[HSE06 ΔSCF on r²SCAN geometries] amorphous phase of In-Ga-Zn-O with 1:1:2 cation stoichiometry, O atom (neighbours Ga at 1.86 Å (which has 4 O), Zn at 2.04 Å (4 O), In at 2.13 Å (4 O), In at 2.46 Å (6 O); 2.4 Å from the defect) at an O vacancy holding one H (charge +1; as H on metal; the missing O was bonded to 1 In, 1 Ga and 2 Zn; nearest metals Zn at 2.0 Å, Zn at 2.0 Å, In at 2.2 Å, Ga at 2.5 Å and Zn at 3.4 Å) (remark: not checked against measurements; a learned potential made the glass; without the cell's charged background, about 0.2 eV higher per unit of positive charge): ΔBE(O 1s) relative to the O mean in the defect-free film = 0.59 eV
[r²SCAN-D4/SMD//B3LYP-D4] the aqueous cleavage of the B-N bond of B(OH)2-NHB(NH2)2 (a cluster model of boron nitride) by F⁻, 3 further explicit waters, etchant at 1 mol/L, an alternative to the lowest path found, associative path (remark: this method missed its lab check): Gibbs free energy barrier at 25 °C (largest rise from the reactants or any preceding minimum) = 71.4 kJ/mol
[transition-state theory on rev-vdW-DF2//r²SCAN+rVV10] amorphous TiO2 with 4.1 OH per 100 Å² of surface, reaction O-H* + Ru(tmm)(CO)3 → O-Ru(CO)3(tmm·H)* (Ru(tmm)(CO)3 = tricarbonyl(trimethylenemethane)ruthenium) at a full inhibitor layer of bis(dimethylamino)dimethylsilane (bound by SiMe2(NMe2)2 + H* → SiC4H12N* + C2H7N; 2.0 per nm²), less one molecule per cell,, 1.46 nm² cell, gas at 10 Pa (remark: not checked against measurements; one patch of a glass that a learned potential made; with estimated vibrations): activation energy of the reaction from the adsorbed state, from the local Arrhenius slope at 250 °C = 1.04 eV, log k (base 10, k in s⁻¹) for the surface reaction from the adsorbed state at 250 °C = 2.8, decadic logarithm of the reverse reaction rate constant, k in s⁻¹, at 250 °C = 3.3, log10 of the forward turnover frequency in s⁻¹ at 250 °C, neglecting the reverse reaction = -5.8
[a collision-limit estimate on CCSD(T)//PBE0-D3(BJ)] gas-phase reaction SnH3(NiPr2) → SnH3 + NiPr2 (remark: not checked against measurements): log10 k∞ (s⁻¹), upper bound, 200 °C = -8.7, log10 k∞ (s⁻¹), upper bound, 300 °C = -3.9, log10 k∞ (s⁻¹), upper bound, 400 °C = -0.6
[RPBE] ZrSi2 (Cmcm), off-center F on Si's site, the 4c Si site whose nearest neighbor is Si at 2.39 Å (remark: not checked against measurements): ΔEf relative to the most stable F site (Zr-rich limit set by E_f = 0 for a native defect) = 0.00 eV, ΔEf relative to the most stable F site (Si-rich limit set by E_f = 0 for a native defect) = 0.97 eV, formation energy above that of the most favorable F site, for chemical potentials at the middle of their allowed range = 0.00 eV
[LDA] wurtzite AlN doped with 8.33% Sc on the cation sites, (0001) film at -3% biaxial strain, one quasi-random Al44Sc4N48 cell, uniform polarization reversal through the layered hexagonal structure: Ps along c (ΔP/2) = 146.6 μC/cm²
[HISS] wurtzite GaN (P63mc), Ca_Ga–V_N complex, net spin 1 μB at charge +1 and 0 μB at charge 0 (remark: such values missed their lab check): reorganisation energy λ for q = +1, starting at the q = 0 equilibrium geometry = 0.99 eV, Huang–Rhys factor S for relaxation in charge state +1 from the geometry of charge state 0 = 42, effective phonon energy ħΩ in charge state +1, along the +1/0 configuration coordinate = 21 meV, reorganisation energy λ for q = 0, starting at the q = +1 equilibrium geometry = 1.04 eV, Huang–Rhys factor S for relaxation in charge state 0 from the geometry of charge state +1 = 40, effective phonon energy ħΩ in charge state 0, along the +1/0 configuration coordinate = 24 meV
[r²SCAN+rVV10 with PBEsol's Born charges and ε∞] rutile TiO2 with 1 Sr for Ti and 2 Ta for Ti in 8 formula units, lowest arrangement found, stress-free, space group Cm, the ideal rutile cell's axes a ≤ b, single domain at 0 K and fixed strain (remark: this method missed its lab check; the cell is polar, so this may be a frozen ferroelectric's response; undoped rutile TiO2 comes out much too soft): average static dielectric constant = 38.8, a-axis static dielectric constant = 37.9, b-axis static k value = 37.9, static permittivity εc = 40.7